First-principles data

| compound | space group | method | remark | result |
|---|---|---|---|---|
| Ti3Au2 | I4/mmm | SevenNet-l3i5 (machine-learned potential) | doubtful: it relaxed to a cell whose proportions differ from the given one's by over 8% | Voigt–Reuss–Hill shear modulus 31.11 GPa; isotropic Young's modulus in the Voigt–Reuss–Hill (VRH) scheme 85.26 GPa; second-order elastic constant C11 116.8 GPa; second-order elastic constant C12 90.51 GPa; second-order elastic constant C13 109.0 GPa; second-order elastic constant C33 188.6 GPa |
| WVS₄ | No. 38 | HSE06+D3(BJ) | doubtful | Voigt–Reuss–Hill shear modulus 53.21 GPa; isotropic Young's modulus in the Voigt–Reuss–Hill (VRH) scheme 127.5 GPa; maximum spin magnetic moment on a single atom 1.019 μB; Poisson's ratio from the Hill-averaged bulk and shear moduli 0.198 |